[PBEsol0] cubic BaZrO₃ (Pm3̄m, No. 221), Ni_Zr, 1/8 substitution: theoretical widest gap near the Fermi level = 2.235 eV, theoretical gap between filled and empty levels = 2.187 eV; vs measured: undoped BaZrO3 (cubic perovskite, Pm-3m): band gap 5.3 eV
[r2SCAN+rVV10] PbSb2O6-type SrSb₂O₆: energy of formation = -2.14 eV/atom
[MACE-MPA-0 (machine-learned potential)] MgCu2-type CaAl₂, Ga_Al, 1/16 substitution: substitution energy = -0.23 eV
[DFT-LDA] Mo2S3Se (Pm), sheet, 2 layers: hole mass (harmonic mean over directions) = 0.897 m_e
[SevenNet-0+D3(BJ) (machine-learned potential)] HfZrO4 (P21), (100) surface, 10.1 Å film: surface energy = 1.78 J/m2
[vdW-DF] InGaAl4N6 (Cm), neutral Cu interstitial, 36-atom cell, from the pure elements (remark: doubtful: it includes the strain energy of another functional's geometry): defect formation energy = 7.07 eV
[r2SCAN+rVV10] ZnCdGaAl3O8 (R3m), neutral Al vacancy, 28-atom cell, from the pure elements (remark: doubtful: it includes the strain energy of another functional's geometry): defect formation energy = 12.23 eV
[DFT (PBE)] Ga4Al2N5P (P3m1), O substituting for N (site 5 of 5), 5% O: lattice constant a = 3.297 Å, lattice constant c = 16.25 Å, mean distance from the doped site to its 4 nearest neighbours = 2.033 Å, change in volume per atom = 0.806 %